Formula  Space group  System  Functional  Remark  Work function φ [eV]  experimental value
Hf2Ru  P4/mmm  (110) slab, 4.5 Å thick layer  HISS  -  3.86  -
SrMg2AuGa  I4mm  (100) slab, 8.9 Å thick layer  r2SCAN+SOC  -  3.41  -
Hf2TiMoSi2  P21/m  (010) surface, 10.5 Å film  HSE06  -  3.79  -
Ca2Ni3CuSi2  P3m1  (11-20) slab, 7.9 Å thick layer  HSE06  -  3.87  -
Hf2Sn3Se10  C2/m  2D sheet, N = 2 layers  rVV10  -  6.02  -
Cu3Sn  -  (001)-oriented film, around 10 angstroms thick, outermost tin swapped out for titanium  PBEsol  -  3.80  -
AuCu4  I4/mmm  (110) slab, 7.7 Å thick layer  MS0  -  4.80  -
Cr2O3  Immm  (010) slab, 5.8 Å thick layer  PBEsol  not the ground state  4.16  Cr2O3 (R-3c): work function 5 eV (photoemission spectroscopy)
VMn3Te8  R-3m  sheet, 1 layer  r2SCAN+rVV10  -  4.98  -
TiTaMn  -  (110) film, about 11 Å thick  HSE06  -  4.54  -
In2VO5  Cmcm  (001) slab, 15.4 Å thick layer  PBEsol  -  5.14  -
YIr4Ga6  -  (001)-oriented film, film thickness ~9 Å, plane indexed on the ordered lattice, Cd replacing the outermost Ga atoms  HSE06  doubtful: this k-mesh is coarse for a metal  3.95  -
Pd3Ni  I4/mmm  (100) surface, 5.7 Å film  HSE06  -  4.79  -
Sc5Bi4Se  I4/mmm  (110) slab, 11.7 Å thick layer  optPBE-vdW  -  4.10  -
η-AuSn4  Ccce  (001) slab, 13.0 Å thick layer  optB88-vdW  -  4.27  -
ZrAg4  Immm  (001) slab, 14.5 Å thick layer  SCAN+rVV10  -  3.57  -
Ta2TiO6  P42/mnm  (001) surface, 17.8 Å film  PBEsol  -  3.54  -
TaW2Mo  Fm-3m  (110) slab, 4.5 Å thick layer  AM05  -  4.26  -
Mg3Y3AgZn2  P-62m  (10-10) slab, 12.9 Å thick layer  r²SCAN  -  3.09  -
CaAuIn  Pnma  (100) slab, 3.6 Å thick layer  v2-sregTM  -  2.95  -
SrPtGa  P-6m2  (11-20) slab, 6.5 Å thick layer  MGGAC  -  3.26  -
YAuSi  P63mc  (11-20) surface, 6.4 Å film  r2SCAN+D3(BJ)-ATM+SOC  -  4.26  -
CaZr5N6  C2/m  (010) slab, 9.7 Å thick layer  LDA  -  2.77  -
HfCoGe  Pnma  (001) slab, 14.2 Å thick layer  HISS  -  3.63  -